Ti2RhNi [P4/mmm] by r2SCAN meta-GGA => lowest Γ-point phonon frequency excluding acoustic modes (imaginary reported as negative) 64.72 1/cm
ScYB$_{4}$ [P6/mmm] by PET-OMat-S (machine-learned potential) => lowest Γ-point phonon frequency excluding acoustic modes (imaginary reported as negative) 210.0 1/cm
Nb$_{2}$PdS$_{4}$Se$_{2}$ [C2/m], -0.5% strain applied along the [010] axis by rVV10 => lowest Γ-point phonon frequency excluding acoustic modes (imaginary reported as negative) 73.25 1/cm
ReVSb$_{4}$ [Cm] by r2SCAN meta-GGA => lowest Γ-point phonon frequency excluding acoustic modes (imaginary reported as negative) 93.04 1/cm